Within DD-r2SCAN, gold substituting for hafnium (Au_Hf) in m-HfO2 (spin magnetic moments of 1 and 0 μB in charge states -4 and -5, respectively) (remark: it has rearranged away from the named sites; one charge is never the lowest (negative U); an unsure charge correction; such values missed their lab check) is found to have a vertical emission energy if radiative (electron capture at charge -4) of 0.40 eV and a vertical photoionization energy (electron release from charge -5) of 3.09 eV.